At the r2SCAN+U level, K2Mn3(SO4)3(OH)2·2H2O (space group Cmc2_1) shows a mean Bader basin volume V_Bader of K of 20.4 Å³, a mean Bader basin volume V_Bader of Mn of 10.3 Å³, a mean Bader basin volume V_Bader of H of 2.0 Å³, a mean Bader basin volume V_Bader of S of 3.5 Å³ and a mean Bader basin volume V_Bader of O of 15.8 Å³.
According to r2SCAN meta-GGA, Sc2RuPt (space group P4/mmm) has a mean Bader basin volume V_Bader of Sc of 10.0 Å³, a mean Bader basin volume V_Bader of Ru of 22.8 Å³ and a mean Bader basin volume V_Bader of Pt of 24.7 Å³.
At the r2SCAN+rVV10 level, CaRhSb2 (space group R3m) shows a mean Bader basin volume V_Bader of Ca of 15.3 Å³, a mean Bader basin volume V_Bader of Rh of 20.8 Å³ and a mean Bader basin volume V_Bader of Sb of 30.6 Å³.
At the r2SCAN+rVV10 level, Br6CsNaTc (space group P-31c) shows a mean Bader basin volume V_Bader of Cs of 39.6 Å³, a mean Bader basin volume V_Bader of Na of 9.3 Å³, a mean Bader basin volume V_Bader of Tc of 13.9 Å³ and a mean Bader basin volume V_Bader of Br of 39.7 Å³.
According to r2SCAN meta-GGA, InLaY2 (space group Imm2) has a mean Bader basin volume V_Bader of La of 31.7 Å³, a mean Bader basin volume V_Bader of Y of 25.9 Å³ and a mean Bader basin volume V_Bader of In of 42.3 Å³.
According to r2SCAN+U, BiO6PbPu (space group P-31c) has a mean Bader basin volume V_Bader of Pb of 22.5 Å³, a mean Bader basin volume V_Bader of Bi of 18.9 Å³, a mean Bader basin volume V_Bader of Pu of 13.3 Å³ and a mean Bader basin volume V_Bader of O of 15.5 Å³.
According to r2SCAN meta-GGA, Ag2In4Sn (space group Cm) has a mean Bader basin volume V_Bader of Ag of 22.5 Å³, a mean Bader basin volume V_Bader of In of 25.5 Å³ and a mean Bader basin volume V_Bader of Sn of 28.9 Å³.
According to r2SCAN meta-GGA, Cl2Gd2O7Ta2 (space group C2/m) has a mean Bader basin volume V_Bader of Gd of 14.3 Å³, a mean Bader basin volume V_Bader of Ta of 9.3 Å³, a mean Bader basin volume V_Bader of O of 12.8 Å³ and a mean Bader basin volume V_Bader of Cl of 24.6 Å³.
At the r2SCAN meta-GGA level, AsPd8Sc2 (space group P4/mmm) shows a mean Bader basin volume V_Bader of Sc of 9.9 Å³, a mean Bader basin volume V_Bader of Pd of 17.6 Å³ and a mean Bader basin volume V_Bader of As of 14.3 Å³.
According to r2SCAN meta-GGA, Hf2Rh2BiSb (space group Pm) has a mean Bader basin volume V_Bader of Hf of 15.1 Å³, a mean Bader basin volume V_Bader of Rh of 22.0 Å³, a mean Bader basin volume V_Bader of Bi of 26.8 Å³ and a mean Bader basin volume V_Bader of Sb of 25.3 Å³.
At the r2SCAN+U level, CaMg6MnO8 (space group P4/mmm) shows a mean Bader basin volume V_Bader of Ca of 9.6 Å³, a mean Bader basin volume V_Bader of Mg of 4.8 Å³, a mean Bader basin volume V_Bader of Mn of 9.0 Å³ and a mean Bader basin volume V_Bader of O of 14.6 Å³.
At the r2SCAN+rVV10 level, AcKSSe (space group R3m) shows a mean Bader basin volume V_Bader of K of 22.0 Å³, a mean Bader basin volume V_Bader of Ac of 25.7 Å³, a mean Bader basin volume V_Bader of Se of 42.8 Å³ and a mean Bader basin volume V_Bader of S of 38.6 Å³.
According to r2SCAN+rVV10, As2Ba2Cd2O (space group P6_3/mmc) has a mean Bader basin volume V_Bader of Ba of 26.8 Å³, a mean Bader basin volume V_Bader of Cd of 21.0 Å³, a mean Bader basin volume V_Bader of As of 33.6 Å³ and a mean Bader basin volume V_Bader of O of 15.3 Å³.
At the r2SCAN meta-GGA level, AcMg2Ag (space group Cmcm) shows a mean Bader basin volume V_Bader of Ac of 32.8 Å³, a mean Bader basin volume V_Bader of Mg of 15.2 Å³ and a mean Bader basin volume V_Bader of Ag of 44.9 Å³.
According to r2SCAN+rVV10, AlCl8Nb (space group Cmcm) has a mean Bader basin volume V_Bader of Al of 4.6 Å³, a mean Bader basin volume V_Bader of Nb of 11.1 Å³ and a mean Bader basin volume V_Bader of Cl of 31.3 Å³.
According to r2SCAN meta-GGA, AlPd6Sc2 (space group R-3m) has a mean Bader basin volume V_Bader of Sc of 11.4 Å³, a mean Bader basin volume V_Bader of Pd of 20.4 Å³ and a mean Bader basin volume V_Bader of Al of 5.4 Å³.
According to r2SCAN meta-GGA, orthorhombic AlGdO3 has a mean Bader basin volume V_Bader of Gd of 13.5 Å³, a mean Bader basin volume V_Bader of Al of 3.1 Å³ and a mean Bader basin volume V_Bader of O of 11.8 Å³.
According to r2SCAN meta-GGA, La2N5TiV (space group Cmc2_1) has a mean Bader basin volume V_Bader of La of 18.0 Å³, a mean Bader basin volume V_Bader of Ti of 8.0 Å³, a mean Bader basin volume V_Bader of V of 7.7 Å³ and a mean Bader basin volume V_Bader of N of 14.2 Å³.
According to r2SCAN meta-GGA, Au3La2Rh2 (space group C2/m) has a mean Bader basin volume V_Bader of La of 20.8 Å³, a mean Bader basin volume V_Bader of Rh of 21.1 Å³ and a mean Bader basin volume V_Bader of Au of 21.5 Å³.
According to r2SCAN meta-GGA, alpha-Al2BaGe2 has a mean Bader basin volume V_Bader of Ba of 27.1 Å³, a mean Bader basin volume V_Bader of Al of 10.5 Å³ and a mean Bader basin volume V_Bader of Ge of 36.2 Å³.
According to r2SCAN meta-GGA, As4Ni4VZr2 (space group Pm) has a mean Bader basin volume V_Bader of Zr of 13.3 Å³, a mean Bader basin volume V_Bader of V of 10.8 Å³, a mean Bader basin volume V_Bader of Ni of 12.8 Å³ and a mean Bader basin volume V_Bader of As of 19.9 Å³.
According to r2SCAN meta-GGA, Pt4Si (space group I4/m) has a mean Bader basin volume V_Bader of Pt of 16.8 Å³ and a mean Bader basin volume V_Bader of Si of 7.0 Å³.
At the r2SCAN meta-GGA level, monoclinic AgS2Sb (space group C2/c) shows a mean Bader basin volume V_Bader of Ag of 22.1 Å³, a mean Bader basin volume V_Bader of Sb of 24.0 Å³ and a mean Bader basin volume V_Bader of S of 25.5 Å³.
According to r2SCAN meta-GGA, Ba2Hf2O7Sr (space group I4/mmm) has a mean Bader basin volume V_Bader of Ba of 23.9 Å³, a mean Bader basin volume V_Bader of Sr of 17.2 Å³, a mean Bader basin volume V_Bader of Hf of 9.6 Å³ and a mean Bader basin volume V_Bader of O of 14.6 Å³.
At the r2SCAN meta-GGA level, GeMnRuTi (space group I-4m2) shows a mean Bader basin volume V_Bader of Ti of 9.7 Å³, a mean Bader basin volume V_Bader of Mn of 12.0 Å³, a mean Bader basin volume V_Bader of Ru of 18.5 Å³ and a mean Bader basin volume V_Bader of Ge of 15.9 Å³.
According to r2SCAN+rVV10, CoGd4I5 (space group P-1) has a mean Bader basin volume V_Bader of Gd of 20.3 Å³, a mean Bader basin volume V_Bader of Co of 29.0 Å³ and a mean Bader basin volume V_Bader of I of 45.2 Å³.
At the r2SCAN+U level, Br6CsPuSc (space group P312) shows a mean Bader basin volume V_Bader of Cs of 40.5 Å³, a mean Bader basin volume V_Bader of Sc of 11.2 Å³, a mean Bader basin volume V_Bader of Pu of 23.9 Å³ and a mean Bader basin volume V_Bader of Br of 41.7 Å³.
According to r2SCAN meta-GGA, AlHf2 (space group I4/mcm) has a mean Bader basin volume V_Bader of Hf of 19.6 Å³ and a mean Bader basin volume V_Bader of Al of 21.5 Å³.
At the r2SCAN meta-GGA level, BO5TiY (space group C2/c) shows a mean Bader basin volume V_Bader of Y of 12.3 Å³, a mean Bader basin volume V_Bader of Ti of 6.7 Å³, a mean Bader basin volume V_Bader of B of 1.3 Å³ and a mean Bader basin volume V_Bader of O of 12.4 Å³.
At the r2SCAN+U level, Eu2NbO6V (space group P2_1/c) shows a mean Bader basin volume V_Bader of Eu of 16.2 Å³, a mean Bader basin volume V_Bader of Nb of 8.9 Å³, a mean Bader basin volume V_Bader of V of 8.3 Å³ and a mean Bader basin volume V_Bader of O of 12.4 Å³.
According to r2SCAN meta-GGA, GaIn8Mg2 (space group P4/mmm) has a mean Bader basin volume V_Bader of Mg of 8.5 Å³, a mean Bader basin volume V_Bader of In of 29.0 Å³ and a mean Bader basin volume V_Bader of Ga of 22.0 Å³.
According to r2SCAN meta-GGA, CuBO2 (space group I-42d) has a mean Bader basin volume V_Bader of Cu of 10.6 Å³, a mean Bader basin volume V_Bader of B of 1.2 Å³ and a mean Bader basin volume V_Bader of O of 10.1 Å³.